First-principles data

| formula | case | method | remark | result |
|---|---|---|---|---|
| Rh_6 on the (101) face of α-cristobalite SiO2, single silanol number 4.9 OH/nm² | lowest form found, unreacted with the surface | rev-vdW-DF2 | the same calculation in r2SCAN+rVV10 missed its lab check; may include a change of the surface itself; the intact adatom is only metastable | binding energy per atom relative to isolated adatoms (positive = bound) 2.08 eV |
| hydroxylated monoclinic HfO2(-111), with 2.3 terminal OH and 2.3 bridging OH per nm² | surface Hf atom (bonded to 6 O, and to C of the adsorbate; 1.6 Å below the adsorbate-free surface's top heavy atom) beside the adsorbed product of the step Ni(CO)4 → Ni(CO)3* + CO, coverage 0.76 per nm² | r2SCAN ΔSCF on r2SCAN+rVV10 geometries | its lab check passed, but had no case like this; the product may have lower forms; less sure, as electrons probably drifted into a level that the hole pulls down; less sure for a transition metal in a compound | XPS chemical shift of Hf 4f7/2 from the substrate component 0.15 eV; final-state (screening) contribution to the Hf 4f7/2 binding energy shift from the substrate line -0.01 eV |